Computed values

Formula	Space group	Theory	Result
SbO(PO₄)	Fddd, #70	DFT-r2SCAN	density-of-states mass of conduction electrons 0.48 m_e; effective density of states for electrons at T = 300 K 8.3e+18 per cm³; E_CB2 − E_CB1 1.59 eV; hole effective mass m_p* 5.3 m_e; hole DOS mass m_dh 5.3 m_e; VB effective density of states at 300 K 3.1e+20 per cm³
La₂AlN₃	C2/c, #15	r²SCAN + SOC	spin splitting of the valence band 0.00 meV; α (VB spin splitting) 0.00 eV Å; spin splitting Δ_CB 0.00 meV; spin-splitting coefficient α_CB 0.00 eV Å
Ca₈RhAu₂	C2/m, #12	DFT-r2SCAN	real dielectric function ε_1(633 nm) -5.6; ε_2 at 633 nm 10
YU₂O₆	Imm2, #44	r²SCAN+U	net magnetic moment μ 0.00 Bohr magnetons per atom
Gd₂Ge₂O₇	P4₁2₁2, #92	DFT-r2SCAN	modulus of the germanium nuclear quadrupole coupling e²Qq/h 37.9 MHz; highest Ge NQR frequency 6.14 MHz
BiFePaO₅	C2/c, #15	r²SCAN+U	zz component of the Bi electric-field-gradient tensor in its principal axis system 21.2 ×10²¹ V/m²; electric field gradient asymmetry η at the bismuth nucleus 0.58; modulus of the bismuth nuclear quadrupole coupling e²Qq/h 216 MHz; highest Bi NQR frequency 35.0 MHz; zz component of the Fe electric-field-gradient tensor in its principal axis system -9.10 ×10²¹ V/m²; electric field gradient asymmetry η at the iron nucleus 0.94
SrV₂O₆	C2/c, #15	DFT-r2SCAN	elastic constant C46 -2.9 GPa
Cu₂HgSnSeS₃	Cm, #8	DFT-r2SCAN	elastic constant C44 30.8 GPa; elastic constant C55 32.3 GPa; elastic constant C66 14.4 GPa; elastic constant C15 -0.8 GPa; elastic constant C25 0.7 GPa; elastic constant C35 -0.1 GPa